According to HSE06, Al₂Mn₃Re (Amm2, No. 38) (remark: doubtful: it includes the strain energy of another functional's geometry) has an enthalpy of mixing ΔH_mix from the I4/mmm end members Mn₂Al and Re₂Al of 11.60 meV atom⁻¹.

At the RPA@r2SCAN level, AlMnRe (I4mm, No. 107) shows an enthalpy of mixing ΔH_mix from the I4/mmm end members Mn₂Al and Re₂Al of 7.893 meV atom⁻¹.

According to HSE06, Al₂MnRe₃ (Amm2, No. 38) (remark: doubtful: it includes the strain energy of another functional's geometry) has an enthalpy of mixing ΔH_mix from the I4/mmm end members Mn₂Al and Re₂Al of 33.56 meV atom⁻¹.